crystal, space group, case, method, net moment [μB/atom]
As2 Mn3 O2 Sr2, I4/mmm, "(100) surface plane, 7.8 Å film", DFT (r2SCAN), 1.52
Mn2AsSb, P-6m2, "(11-20) surface, 3.7 Å film", PBEsol+SOC, 1.65